Simulation summary

Crystal, Case, Functional, Remark, Result
a-Si3N4 surface model with 4.3 NH2 sites and 4.3 NH sites per nm², "etch step (*N)2(*NH)Si(NH2) + HF(g) + HF(g) → (*N)2(*NH)SiF + HF(g) + NH3(g) (HF replacing NH2, with a second HF as the proton's relay), four-coordinate Si site, Si-N = 1.71/1.71/1.81/1.85 Å in the initial state, 1.71 Å bond dissociates, 1.16 nm² periodic cell", r2SCAN+rVV10, "its edge-sharing tetrahedra may be unusually reactive; one patch of a glass that a learned potential made; one site of one small amorphous model; the surface is metastable, as it has a lower form", "highest occupied level of the slab (after the step, with any gaseous product gone, relative to vacuum) -4.74 eV; lowest unoccupied level of the slab (after the step, with any gaseous product gone, relative to vacuum) -0.88 eV; change in the cell's outward dipole (after the step, with any gaseous product gone, from the surface before the step) -0.15 e Å"
OH-terminated amorphous SiO2 (4.1 OH nm⁻²), "reaction O-H* + O-Sn(OH)3* → (O)2Sn(OH)2* + H2O (condensation; following O-H* + SnCl4 → O-SnCl3* + HCl and then O-SnCl3* + H2O → O-SnCl2(OH)* + HCl and then O-SnCl2(OH)* + H2O → O-SnCl(OH)2* + HCl and then O-SnCl(OH)2* + H2O → O-Sn(OH)3* + HCl; the grafted Sn is bonded to one O and one OH of the surface), calculated in a cell of 1.45 square nanometers", r2SCAN+rVV10, one patch of a glass that a learned potential made, "highest occupied level of the slab (before the step, relative to vacuum) -7.81 eV; lowest unoccupied level of the slab (before the step, relative to vacuum) -2.38 eV; change in the cell's outward dipole (at the transition state, from the surface before the step) -0.29 e Å"
"chlorinated α-Al2O3(0001), with 5.1 terminal Cl and 5.1 bridging OH per nm²", "reaction O-H* + WF6 → O-WF5* + HF (first ligand exchange), 1.37 nm² cell", r2SCAN+rVV10, -, "highest occupied level of the slab (before the step, relative to vacuum) -8.76 eV; lowest unoccupied level of the slab (before the step, relative to vacuum) -2.81 eV"
otherwise H-terminated Si(001)-(2×1), "reaction F* + H* → HF(g) (recombinative desorption) at facing atoms of two dimer rows (Si-F and Ge-H), calculated in a cell of 2.36 square nanometers", r2SCAN+rVV10, "its k-points omit Γ, so the gap may be too wide", "highest occupied level of the slab (before the step, relative to vacuum) -5.47 eV; lowest unoccupied level of the slab (before the step, relative to vacuum) -3.51 eV"
monoclinic ZrO2(001) carrying 7.5 bridging OH groups per nm², "etch step *Zr + *OH + HI(g) → *Zr-I + H2O(g) (HI turning OH into H2O), computational cell spanning 1.07 nm² in the surface plane", r2SCAN+rVV10, -, "highest occupied level of the slab (after the step, with any gaseous product gone, relative to vacuum) -6.22 eV; lowest unoccupied level of the slab (after the step, with any gaseous product gone, relative to vacuum) -3.41 eV; change in the cell's outward dipole (after the step, with any gaseous product gone, from the surface before the step) -0.42 e Å"